First-principles data

crystal & space group & system & theory & result \\
\hline
HfVO4 & P21/c, no. 14 & (001) slab, d_slab = 9.7 Å & DFT-r2SCAN & nearest-neighbor distance averaged over all atoms 1.870 angstrom; height difference between the highest and lowest nuclei in the film 9.348 angstrom; shortest interatomic distance 1.711 angstrom \\
KCl3 & P-1, no. 2 & (001) slab, d_slab = 7.6 Å & mTASK & EA 3.77 eV \\
MgAg2GeSe4 & I-4, no. 82 & - & optB86b-vdW & electron effective mass 0.08 m_e \\
epsilon-Ni3N & - & Co at the Ni position, substituted fraction x = 1/18 & r2SCAN+rVV10 & energy of substitution 0.37 eV \\
ordered Hf1.25Zr0.25Ti0.5N & P1, no. 1 & neutral Ti vacancy, supercell size: 36 atoms, reference: pure elements & DFT-r2SCAN & energy of formation 3.75 eV \\
Ce4Fe3B6 & R-3m, no. 166 & - & SOGGA & DOS within ~0.4 eV of EF 1.174 states/eV per atom; spin polarization ratio near the Fermi energy -2.12 %; maximum local spin moment 2.548 μB \\
YSc4AlN6 & C2/m, no. 12 & neutral Al antisite on the Sc site (site 2 of 2), supercell size: 36 atoms, reference: pure elements & DFT-r2SCAN & energy of formation 2.06 eV \\
CsSnSb & C2/m & - & DFT-r2SCAN & DOS within ~0.4 eV of EF 0.140 states/eV per atom \\
RhPd8 & I4/mmm & (110) surface, 5.8 Å film & DFT-r2SCAN & WF 5.08 eV \\
Rh3Pt & P63/mmc & - & HISS & computed band gap 0.00 eV \\
Nb5Ru6Pd & Immm & (010) surface, 10.1 Å film & HSEsol & computed band gap 0.00 eV \\
YPd6Zn5 & - & (010) film, about 12 Å thick ({110} on the underlying tetragonal axes) & DFT-PBEsol & unit-cell edge length a 4.066 angstrom; lattice parameter b 7.083 angstrom; nearest-neighbor distance averaged over all atoms 2.641 angstrom; thickness between the outermost atoms 10.64 angstrom \\